SevenNet-l3i5 (machine-learned potential) gives Cs2AuBr4 (space group I4/mmm, No. 139) a lowest zone-centre optic mode frequency (negative when imaginary) of 30.65 cm⁻¹. LDA predicts that PbGe3 (space group P-4m2) has a lowest zone-centre optic mode frequency (negative when imaginary) of 51.09 cm⁻¹. PBEsol gives SiSeH2 (space group P4/mmm, No. 123) a lowest zone-centre optic mode frequency (negative when imaginary) of -46.89 cm⁻¹. MACE-MPA-0 (machine-learned potential) gives Ca2AgBiO4 (space group Pmc21, No. 26) a lowest zone-centre optic mode frequency (negative when imaginary) of -75.30 cm⁻¹. SevenNet-l3i5 (machine-learned potential) gives ZnO (space group P42/mnm) (at 3 GPa) a lowest zone-centre optic mode frequency (negative when imaginary) of 39.49 cm⁻¹. PBE predicts that WO2 (space group P21/c, No. 14) (keeping the TiO2 lattice) has a lowest zone-centre optic mode frequency (negative when imaginary) of -366.1 cm⁻¹. PET-OMAD-S (machine-learned potential) predicts that CaGa2As2 (space group R-3m, No. 166) (uniaxially strained by -2% along [11-20]) has a lowest zone-centre optic mode frequency (negative when imaginary) of 71.64 cm⁻¹. MACE-MPA-0 (machine-learned potential) predicts that La2ScYO6 (space group P21/c) has a lowest zone-centre optic mode frequency (negative when imaginary) of 81.60 cm⁻¹.